Computed values

When Ag2CoBr4 (I-42m) is calculated with PBEsol, the volume is 29 Å³ per atom.

When LiLa2NbO6 (P21/c) (+1.5% shear strain between [001] and [010]) is calculated with r²SCAN, the computed band gap is 3.9 eV.

We ran PBEsol on ordered Ba0.25Sr0.75ClF (I4mm) and found that its volume is 22 Å³ per atom.

When LaY4Au (P4/mmm) is calculated with SG4, the formation energy is -0.2 eV per atom.

We ran optB88-vdW on Mg3Sc3Rh2 (P-62m) and found that its density of states within about 0.2 eV of the Fermi level is 0.741 states/eV per atom.

We ran r²SCAN on Au2B (P63/mmc) (on the lattice of Pt2B) and found that its computed band gap is 0.0 eV.

When Cu3Au-type Mg3In is calculated with r²SCAN, the resistivity at 300 K is 6 μΩ cm.

When ordered V3Mo0.5W1.5 (Amm2) is calculated with r²SCAN, the volume is 14 Å³ per atom.

When AgNi7 (P4/mmm) is calculated with LDA, the net magnetic moment is 0.5 μB per atom.

We ran r²SCAN on stannite Cu2HgSiTe4 (I-42m) and found that its formation energy is -0.2 eV per atom.

We ran PBEsol on KBaLaWO6 (F-43m) and found that its formation energy is -2.8 eV per atom.

When MnGa (P213) (at 5 GPa) is calculated with SCAN, the computed band gap is 0.0 eV.